Task: estimate the DFT-PBEsol result for NaCaLaI6 (P312).
Answer: hole effective mass (harmonic mean over directions) 0.753 mₑ

Q: What does PBE+U give for KFeTe2 (C2/c)?
A: The hole effective mass (harmonic mean over directions) is 0.776 mₑ and the largest on-site spin moment is 3.503 Bohr magnetons.

Q: What does DFT (LDA) give for ordered MoSe₁.₇₅Te₀.₂₅ (Pm, No. 6) ((001) plane strained biaxially by +1.5%)?
A: The hole effective mass (harmonic mean over directions) is 0.884 mₑ.

Q: What does LAK give for GeSn₂N₄ (Pm, No. 6) (remark: doubtful)?
A: The hole effective mass (harmonic mean over directions) is 1.884 mₑ.

Q: What does LAK give for AsI3 (R-3) (+2% uniaxial strain along [1-100], other dimensions held)?
A: The hole effective mass (harmonic mean over directions) is 1.867 mₑ.

Q: What does DFT-PBE give for ordered Hf₀.₇₅Zr₀.₂₅O₂ (Pmm2, No. 25) (remark: doubtful)?
A: The hole effective mass (harmonic mean over directions) is 1.206 mₑ.

Q: What does GFN1-xTB (tight binding) give for GeSi₂ (I-4m2, No. 119) (under uniaxial strain of -2% in the [001] direction) (remark: doubtful: the gap is so narrow that the bands may be inverted)?
A: The hole effective mass (harmonic mean over directions) is 0.262 mₑ.

Q: What does AM05 give for PbFCl-type BaFCl (under uniaxial strain of +0.5% in the [110] direction)?
A: The hole effective mass (harmonic mean over directions) is 1.587 mₑ, the ΔE vs. the undeformed cell is 0.072 meV per atom and the uniaxial normal stress (compression negative) is 0.234 GPa.